Simulation summary

trigonal TiWCl6 [No. 162] by r2SCAN+U+rVV10 -> bulk modulus 16 GPa
Tm6C2O2N [P-3m1] by DFT-r2SCAN -> shear modulus 56 GPa, Young's modulus 146 GPa
Ni11O12 [C2/m] by r2SCAN+U (remark: the magnetic order is undecided) -> net magnetic moment 0.09 μB/atom
triclinic V3SbO10 [No. 1], gap: HSE06, wavelength: 248, period: 100, width: 27, height: 150 by Meep, on r2SCAN+rVV10 with the gap of HSE06 -> wire-grid extinction ratio at 248 nm 43.3 dB, wire-grid transmittance at 248 nm 49 %